DFT (r2SCAN) gives NaKMg2BiSb in Aem2 an electron effective mass of 0.13 mₑ. LMBJ gives Cs2PdO2 in Immm an electron effective mass of 1.23 mₑ. HLE17 predicts that Sr2Ca2AsBiO in I4mm has an electron effective mass of 0.29 mₑ. HSE06+D3 predicts that C₂₀H₁₇N₃O₃ in P1 (remark: doubtful) has an electron effective mass of 4.19 mₑ. SCAN predicts that Sr₂BiTaO₆ in Fm3̄m has an electron effective mass of 0.59 mₑ. rVV10 gives C₂₂H₁₈B₂ in P2₁/c (at a pressure of 4 GPa) an electron effective mass of 1.45 mₑ. DFT (r2SCAN) gives In₂Ga₅P₇ in R3m (uniaxial strain ε = +4.5% along [0001]) an electron effective mass of 0.10 mₑ. r²SCAN+rVV10+SOC gives C₁₀H₉BrClNO₂ in P2₁ an electron effective mass of 3.47 mₑ.